Calculated properties

- KMnSe₂ [I4̄m2]: DFT-PBEsol lowest optical phonon at the zone centre (negative if imaginary) 76.13 cm⁻¹
- SnS2 [Fd-3m], -3.6% uniaxial strain along [001]: DFT-HSE06 calculated band gap 1.96 eV [experiment: SnS2 (P-3m1): band gap 2.28 eV (single crystal, p-type, halogen-free vapor transport, 5% excess sulfur)]
- CsCaInBr₂Cl₄ [C2]: DFT-r2SCAN density 2.943 g/cm³, mean distance to the nearest neighbour 2.700 Å, lattice constant a 7.099 Å, lattice constant b 11.98 Å, lattice constant c 7.830 Å, β of the conventional cell 93.37 °
- Be2CdZn2S5 [R3m]: r²SCAN+SOC energy of formation -0.97 eV per atom
- chalcopyrite ZnSnN₂: PET-MAD-S 1.6 (machine-learned potential) lowest optical phonon at the zone centre (negative if imaginary) 145.9 cm⁻¹
- Ir3Au [R-3m], +1% biaxial strain in the (0001) plane: DFT-PBEsol density of states within about 0.2 eV of the Fermi level 0.918 states/eV per atom, mean Fermi velocity 5.236 10⁵ m/s, energy relative to the unstrained cell 5.880 meV/atom, mean in-plane stress, positive in tension 6.138 GPa
- MgPdZn [Amm2]: OFR2 calculated band gap 0.00 eV
- ordered LiNi₂As₀.₅P₁.₅ [Amm2]: PET-OMat-S (machine-learned potential) transverse speed of sound in a polycrystal 2.563 km/s, elastic Debye temperature 360.0 K
- ordered Mg₀.₅Cd₀.₅S [I4̄2d]: GAM energy of formation -0.81 eV per atom
- BaSrI2Cl2 [R3m]: DFT (LDA) (remark: doubtful: it includes the strain energy of another functional's geometry) energy of formation -2.32 eV per atom
- LaYAuZn [F4̄3m]: PET-OMat-S (machine-learned potential) bulk modulus 63 GPa
- Ti6PdAg [Pm-3]: PET-OMAD-S (machine-learned potential) longitudinal speed of sound in a polycrystal 5.545 km/s, transverse speed of sound in a polycrystal 2.942 km/s, elastic Debye temperature 389.2 K